DFT results

| formula | case | functional | remark | result |
|---|---|---|---|---|
| a Ga vacancy near the interface of HfO2 on GaAs(110) | 5.0 Å into the GaAs from interface 2, the lower (110) face of GaAs against HfO2, at a site bonded to 4 As | HSE06 | one site in one model; this method missed its lab check | transition level above valence band of GaAs (-2/-3) 0.70 eV; transition level below conduction band of GaAs (-2/-3) 0.55 eV; transition level above valence band of amorphous HfO2 (-2/-3) 3.87 eV; transition level below conduction band of amorphous HfO2 (-2/-3) 1.69 eV |
| vacant arsenic site near the boundary between the Al2O3 overlayer and gallium-terminated GaAs(001) | depth 1.7 Å in GaAs from interface 1, upper cation-terminated GaAs(001)/Al2O3 interface | HISS | one site in one model; the defect moves or rebonds away from this site; includes a wider rearrangement of the stack; the same calculation in HSE06 missed its lab check | transition level above valence band of GaAs (-1/-3) 1.22 eV |